Computed values

Zr3CBi (Cmcm)
functional: linear response in r2SCAN
electron-phonon coupling λ: 0.40

Sc4NiGe8 (Pmm2)
functional: linear response in r2SCAN
electron-phonon coupling λ: 0.37

V3C2 (R-3m), spin-orbit: if heavy
functional: linear response in r2SCAN
electron-phonon coupling λ: 0.31

AgPrAs2 (Pnma)
functional: linear response in r2SCAN
electron-phonon coupling λ: 0.19

Ir3PrB2 (P6/mmm)
functional: linear response in r2SCAN
electron-phonon coupling λ: 0.77

Zn2La (Imma)
functional: linear response in r2SCAN
electron-phonon coupling λ: 0.991

Nb2ZrC2 (Immm)
functional: linear response in r2SCAN
electron-phonon coupling λ: 0.29

Sn5Ir3Er2 (Cmc21)
functional: linear response in r2SCAN
electron-phonon coupling λ: 0.40

Cu3AsS4 (P-43m)
functional: linear response in r2SCAN
electron-phonon coupling λ: 0.25

Nb5Ba2O9 (P4/mmm)
functional: linear response in r2SCAN
electron-phonon coupling λ: 0.21

Ti2CN (R-3m)
functional: linear response in r2SCAN
electron-phonon coupling λ: 0.46

Ru3NdB2 (P6/mmm)
functional: linear response in r2SCAN
electron-phonon coupling λ: 0.63

Li2Cu7Zn3 (Fmmm)
functional: linear response in r2SCAN
electron-phonon coupling λ: 0.24

RhLa2 (Pnma), spin-orbit: if heavy
functional: linear response in r2SCAN
electron-phonon coupling λ: 0.74

OsTm3 (Pnma)
functional: linear response in r2SCAN
electron-phonon coupling λ: 0.40

In2CuY (I4/mmm)
functional: linear response in r2SCAN
electron-phonon coupling λ: 0.30

TiP-type HfP (P63/mmc)
functional: linear response in r2SCAN
electron-phonon coupling λ: 0.26

HfSc2S4 (Cmmm)
functional: linear response in r2SCAN
electron-phonon coupling λ: 0.72

ZrNb5C6 (C2/m)
functional: linear response in r2SCAN
electron-phonon coupling λ: 0.84

Mo3Ti2 (R-3m), spin-orbit: if heavy
functional: linear response in r2SCAN
electron-phonon coupling λ: 0.55

VTi2C3 (Immm)
functional: linear response in PBEsol
electron-phonon coupling λ: 0.48

BiSnPt2 (P-6m2)
functional: linear response in r2SCAN
electron-phonon coupling λ: 0.45

Pd3Sc2Y (P4/mmm)
functional: linear response in r2SCAN
electron-phonon coupling λ: 0.37

Cd2Zr4O (C2/m)
functional: linear response in r2SCAN
electron-phonon coupling λ: 0.62

Al5Ag3 (R3m), spin-orbit: if heavy
functional: linear response in r2SCAN
electron-phonon coupling λ: 0.34

ZrScN (P-6m2)
functional: linear response in r2SCAN
electron-phonon coupling λ: 0.32

Al3MgLa (I-4m2)
functional: linear response in r2SCAN
electron-phonon coupling λ: 0.39

Ti4CO (I41md)
functional: linear response in r2SCAN
electron-phonon coupling λ: 0.26

NiNbSi (Pnma), spin-orbit: if heavy
functional: linear response in r2SCAN
electron-phonon coupling λ: 0.48

Ho2Sc3Se6 (C2/m)
functional: linear response in r2SCAN
electron-phonon coupling λ: 0.40

ZnY4S3 (I4/mmm)
functional: linear response in r2SCAN
electron-phonon coupling λ: 0.18

Hf5BN4 (I4/m)
functional: linear response in r2SCAN
electron-phonon coupling λ: 0.51